First-principles data

Calculations on Sb diffusion via vacancies in IrO2 (space group P42/mnm, #136) (replacing iridium, with an iridium-site vacancy as its partner) with r2SCAN meta-GGA (remark: a structure wasn't relaxed in its final electronic state) yield an antimony Bader net charge in the minimum-energy state of 3.01 e, a Sb magnetic moment in the lowest-energy configuration of 0 μ_B, a ΔV_rel (ground state) of -0.9 Å^3 and a closest Sb-O contact in the lowest-energy structure of 1.94 Å.
With r2SCAN meta-GGA, we obtain for Sb migration by the interstitial mechanism in TiN (space group Fm-3m) a Bader atomic charge of antimony in the transition-state configuration of 0.39 e, a Sb magnetic moment at the saddle point of 0 μ_B, a defect relaxation volume in the saddle-point configuration of 35.9 Å^3, a shortest Sb–N separation in the transition-state geometry of 2.06 Å and a shortest Sb–Ti separation in the transition-state geometry of 2.36 Å.
Calculations on interstitial Sb in amorphous TaC (starting positions at the largest voids, after relaxation, mean over sites) with r2SCAN meta-GGA (remark: a learned potential made the glass) yield a net Bader charge on Sb at the saddle point of the lowest-barrier jump of -0.05 e, a Bader volume of Sb at the saddle point of the lowest-barrier hop of 22.6 Å^3, an on-site magnetic moment of antimony at the saddle point of the lowest-activation-energy hop of 0 μ_B and a shortest interatomic distance to Sb at the saddle point of the minimum-barrier jump of 2.31 Å.
Calculations on Sb on Si's site in NiSi (space group Pnma) with r2SCAN meta-GGA yield a q_Bader(Sb) of 0.38 e, a magnetic moment on the Sb atom of 0 μ_B, an Ω_rel of 10.7 Å^3, a minimum Sb-Ni distance of 2.41 Å and a minimum Sb-Si distance of 2.79 Å.
Calculations on an extra Sb atom in amorphous Ta39Al14N47 (relaxed from the largest voids, mean over sites) with r2SCAN meta-GGA (remark: a learned potential made the glass) yield a Bader effective charge of Sb at its stable site, positive for electron loss of -0.93 e, a Bader volume of Sb at rest of 26.8 Å^3, a local magnetic moment of Sb in the relaxed position of 0 μ_B and a nearest-neighbor distance of Sb in the relaxed structure of 2.61 Å.
With r2SCAN meta-GGA, we obtain for Sb_{Nb} in Nb (space group Im-3m, #229) a q_Bader(Sb) of -1.09 e, a magnetic moment on the Sb atom of 0 μ_B and a minimum Sb-Nb distance of 2.94 Å.